* TaWGe (P-62m): r2SCAN volume-normalized absorption cross section of a small nanosphere in water (400–700 nm) 8.7 μm²/μm³, volume-normalized absorption cross section of a small nanosphere in water (700–1350 nm) 3.1 μm²/μm³
* CaIr5Zn7 (Imm2, No. 44): r2SCAN volume-normalized absorption cross section of a small nanosphere in water (400–700 nm) 19 μm²/μm³, volume-normalized absorption cross section of a small nanosphere in water (700–1350 nm) 5.1 μm²/μm³
* MgPt6W (Fm-3m, No. 225): r2SCAN volume-normalized absorption cross section of a small nanosphere in water (400–700 nm) 9.0 μm²/μm³, volume-normalized absorption cross section of a small nanosphere in water (700–1350 nm) 3.6 μm²/μm³
* Ca2Mg2Al15 (R-3m): r2SCAN volume-normalized absorption cross section of a small nanosphere in water (400–700 nm) 6.2 μm²/μm³, volume-normalized absorption cross section of a small nanosphere in water (700–1350 nm) 2.0 μm²/μm³
* Mo5NbTa4 (P4/mmm, No. 123): r2SCAN volume-normalized absorption cross section of a small nanosphere in water (400–700 nm) 13 μm²/μm³, volume-normalized absorption cross section of a small nanosphere in water (700–1350 nm) 4.1 μm²/μm³
* FeHfMg2Rh4 (P4/mmm, No. 123): r2SCAN volume-normalized absorption cross section of a small nanosphere in water (400–700 nm) 13 μm²/μm³, volume-normalized absorption cross section of a small nanosphere in water (700–1350 nm) 4.4 μm²/μm³
* InPdPt2 (P4/mmm, No. 123): r2SCAN volume-normalized absorption cross section of a small nanosphere in water (400–700 nm) 14 μm²/μm³, volume-normalized absorption cross section of a small nanosphere in water (700–1350 nm) 4.0 μm²/μm³
* MnZn2 (P6/mmm, No. 191): r2SCAN volume-normalized absorption cross section of a small nanosphere in water (400–700 nm) 13 μm²/μm³, volume-normalized absorption cross section of a small nanosphere in water (700–1350 nm) 4.9 μm²/μm³
* SrRu2Si2 (I4/mmm): r2SCAN volume-normalized absorption cross section of a small nanosphere in water (400–700 nm) 18 μm²/μm³, volume-normalized absorption cross section of a small nanosphere in water (700–1350 nm) 7.6 μm²/μm³
* CuLuRbSe3 (Cmcm, No. 63): r2SCAN+rVV10 volume-normalized absorption cross section of a small nanosphere in water (400–700 nm) 4.7 μm²/μm³, volume-normalized absorption cross section of a small nanosphere in water (700–1350 nm) 16 μm²/μm³
* zirconium diphosphide (ZrP2) (Pnma, No. 62): r2SCAN volume-normalized absorption cross section of a small nanosphere in water (400–700 nm) 7.4 μm²/μm³, volume-normalized absorption cross section of a small nanosphere in water (700–1350 nm) 3.6 μm²/μm³
* AlHfNiPd (P63mc, No. 186): r2SCAN volume-normalized absorption cross section of a small nanosphere in water (400–700 nm) 14 μm²/μm³, volume-normalized absorption cross section of a small nanosphere in water (700–1350 nm) 8.0 μm²/μm³
* Al8Sr3 (Immm, No. 71): r2SCAN volume-normalized absorption cross section of a small nanosphere in water (400–700 nm) 14 μm²/μm³, volume-normalized absorption cross section of a small nanosphere in water (700–1350 nm) 5.9 μm²/μm³
* Al8Cu4Tb (I4/mmm, No. 139): r2SCAN volume-normalized absorption cross section of a small nanosphere in water (400–700 nm) 9.0 μm²/μm³, volume-normalized absorption cross section of a small nanosphere in water (700–1350 nm) 3.4 μm²/μm³
* RhSbSc (Pnma, No. 62): r2SCAN volume-normalized absorption cross section of a small nanosphere in water (400–700 nm) 14 μm²/μm³, volume-normalized absorption cross section of a small nanosphere in water (700–1350 nm) 6.9 μm²/μm³
* IrNi2Sc (P4/mmm, No. 123): r2SCAN volume-normalized absorption cross section of a small nanosphere in water (400–700 nm) 11 μm²/μm³, volume-normalized absorption cross section of a small nanosphere in water (700–1350 nm) 4.3 μm²/μm³